Ti4TaMn5 (space group P4/mmm); r2SCAN; wavelength (dip in reflectance) 650 nm; reflectance (dip in reflectance) 48 %
C8H8CaO8 (space group P-1); r2SCAN+rVV10; mean electron effective mass 2.10 electron masses
SbSe6IF6 (space group P2/c); r2SCAN+rVV10; electron mass (along c) 0.44 m_e; electron mass (along b) 4.2 m_e; electron mass (normal to the bc plane) 11 m_e
LuCuSn (space group P63mc); r2SCAN; calculated band gap 0.00 eV
Li4RuSbO6 (space group C2); r2SCAN; formation energy -1.82 eV per atom
Sc4FeSe (space group Pnma); r2SCAN; states at the Fermi level per eV per atom of its element (Sc 3d) 0.73; states at the Fermi level per eV per atom of its element (Fe 3d) 0.36; states at the Fermi level per eV per atom of its element (Se 4p) 0.033
maricite-type AgMgVO4; r2SCAN; bulk modulus 107 GPa
C12H9FOS2 (space group P2_1); r2SCAN+rVV10; formation energy -0.13 eV per atom
K6Cu2O5 (space group C2/m); r2SCAN+U; volume 19.3 Å³ per atom
YPdGe3 (space group P2/m); r2SCAN; mean interband ε2 from 800 to 2500 nm 31
La7Ga3 (space group P6_3mc); r2SCAN; largest spin moment within a sphere 0.28 μB; mean spin splitting in the top 1 eV of filled states 0.013 eV; mean spin splitting in the bottom 1 eV of empty states 0.013 eV; largest spin polarisation of a current 0.0 %; best other order less best altermagnet 15 meV per magnetic atom
FrAlF4·2H2O (space group C2/c); r2SCAN; hole mass (at 11° from [101]) 6.3 m_e; hole mass (along b) 15 m_e; hole mass (at 6° from [10−1]) 32 m_e